Computed values

When magnesium zinc sulfide (MgZn₄S₅) (I-4m2, no. 119) is calculated with PBEsol, the minimum optical phonon frequency ω_min at the Γ point (imaginary modes negative) is 60.73 cm-1, the relative permittivity εr (electronic contribution, averaged over directions) is 5.649, the direction-averaged n(0) is 2.377 and the signed birefringence (nε − nω) is -0.027.

We ran HSE06 on titanium nickel boride (Ti₂NiB₂) (Cmmm, no. 65) and found that its minimum optical phonon frequency ω_min at the Γ point (imaginary modes negative) is 201.5 cm-1.

We ran PBEsol on ZrPt2 (Immm) and found that its minimum optical phonon frequency ω_min at the Γ point (imaginary modes negative) is 86.92 cm-1.

We ran HSE06+D3(BJ) on zirconium tin platinum sulfide (ZrSnPtS₆) (P3m1, no. 156) (sheared by +2.25% between the [1-100] and [0001] axes) and found that its minimum optical phonon frequency ω_min at the Γ point (imaginary modes negative) is 27.03 cm-1.

When Pd2AuZn3 (P4/mmm) (at 5 GPa) is calculated with HSE06, the minimum optical phonon frequency ω_min at the Γ point (imaginary modes negative) is 66.20 cm-1.

We ran r2SCAN on Cd₈S₆SeTe (R3m, no. 160) and found that its minimum optical phonon frequency ω_min at the Γ point (imaginary modes negative) is 16.98 cm-1, its isotropic average of the lattice thermal conductivity tensor at 300 K is 4.743 W/mK, its lattice thermal conductivity perpendicular to the c axis at 300 K is 5.171 W/mK, its c-axis lattice thermal conductivity at 300 K is 3.888 W/mK and its direction-averaged lattice contribution to the thermal conductivity at 300 K with every element isotopically pure is 4.878 W/mK.

When 1T-titanium(IV) sulfide (P-3m1, no. 164) (sheared by +3.6% between the [1-100] and [11-20] axes) is calculated with rVV10, the minimum optical phonon frequency ω_min at the Γ point (imaginary modes negative) is 104.0 cm-1.

We ran EAM (force field) on the Pd-Au compound PdAu₂ (C2/m, no. 12) and found that its minimum optical phonon frequency ω_min at the Γ point (imaginary modes negative) is 71.97 cm-1.

We ran PBEsol on the Ta-Nb-Au-In compound TaNb₂Au₆In₃ (Cmmm, no. 65) and found that its minimum optical phonon frequency ω_min at the Γ point (imaginary modes negative) is 63.17 cm-1.

When AlPO4 (P21) (-1.2% biaxial strain in the (001) plane) is calculated with PBEsol, the minimum optical phonon frequency ω_min at the Γ point (imaginary modes negative) is 45.55 cm-1.

We ran PBEsol on trigonal silver fulminate (AgNCO) (R-3) (at 12 GPa) and found that its minimum optical phonon frequency ω_min at the Γ point (imaginary modes negative) is -41.00 cm-1, its relative permittivity εr (electronic contribution, averaged over directions) is 5.065, its direction-averaged n(0) is 2.251 and its signed birefringence (nε − nω) is 0.627.

When RbMgSbI6 (P312) is calculated with PBEsol, the minimum optical phonon frequency ω_min at the Γ point (imaginary modes negative) is 21.17 cm-1, the relative permittivity εr (electronic contribution, averaged over directions) is 4.374, the direction-averaged n(0) is 2.091 and the signed birefringence (nε − nω) is -0.318.

We ran r2SCAN+rVV10 on MoO₂I₂ (C2/c, no. 15) (under an applied pressure of 6 GPa) and found that its minimum optical phonon frequency ω_min at the Γ point (imaginary modes negative) is 49.77 cm-1.

We ran r2SCAN on the Ru-Al-Sn compound Ru₃Al₂Sn (P-3m1, no. 164) and found that its minimum optical phonon frequency ω_min at the Γ point (imaginary modes negative) is 147.3 cm-1.

We ran vdW-DF-cx on lithium barium silver phosphide (LiBa₂AgP₂) (P-6m2, no. 187) and found that its minimum optical phonon frequency ω_min at the Γ point (imaginary modes negative) is 71.90 cm-1.

When calcium zinc telluride (Ca₂ZnTe₃) (P-3m1, no. 164) is calculated with PET-MAD-S 1.6 (machine-learned potential), the minimum optical phonon frequency ω_min at the Γ point (imaginary modes negative) is 40.03 cm-1.

When HgZnSSe (R3m, no. 160) (biaxially strained by -1.5% in the (0001) plane) is calculated with Stillinger-Weber (force field), the minimum optical phonon frequency ω_min at the Γ point (imaginary modes negative) is 40.58 cm-1.

When rutile magnesium fluoride (P4₂/mnm, no. 136) (Pnnm starting model) is calculated with r2SCAN, the minimum optical phonon frequency ω_min at the Γ point (imaginary modes negative) is 84.59 cm-1, the isotropic average of the lattice thermal conductivity tensor at 300 K is 23.51 W/mK, the lattice thermal conductivity perpendicular to the c axis at 300 K is 19.55 W/mK, the c-axis lattice thermal conductivity at 300 K is 31.42 W/mK and the direction-averaged lattice contribution to the thermal conductivity at 300 K with every element isotopically pure is 23.89 W/mK. When it is measured, the thermal conductivity is 14.65 W/(m K) (polycrystal, 329 K, hot-pressed), the thermal conductivity is 21 W/(m K) (single crystal, in the basal plane) and the thermal conductivity is 30 W/(m K) (single crystal, along c).

When beryllium cadmium mercury sulfide (BeCdHgS₃) (P3m1, no. 156) is calculated with PBEsol, the minimum optical phonon frequency ω_min at the Γ point (imaginary modes negative) is 28.06 cm-1.

When the Ta-Nb-Cr-Mo compound TaNb₂Cr₂Mo (Cmmm, no. 65) is calculated with r2SCAN, the minimum optical phonon frequency ω_min at the Γ point (imaginary modes negative) is 70.83 cm-1.

We ran PET-MAD-S 1.6 (machine-learned potential) on the Mg-Au-Zn compound MgAuZn (Pm, no. 6) and found that its minimum optical phonon frequency ω_min at the Γ point (imaginary modes negative) is 49.40 cm-1.

We ran HSE06 on Sr2IrH5 (I4mm) (+3.6% uniaxial strain along [001]) and found that its minimum optical phonon frequency ω_min at the Γ point (imaginary modes negative) is 108.7 cm-1.

When the Sr-Ca-Pt-Zn compound SrCaPt₃Zn (R3m, no. 160) (under an applied pressure of 20 GPa) is calculated with PET-OMAD-S (machine-learned potential), the minimum optical phonon frequency ω_min at the Γ point (imaginary modes negative) is 83.98 cm-1.

When Li₂NbPO₆ (R-3, no. 148) is calculated with SevenNet-0 (machine-learned potential), the minimum optical phonon frequency ω_min at the Γ point (imaginary modes negative) is 151.1 cm-1.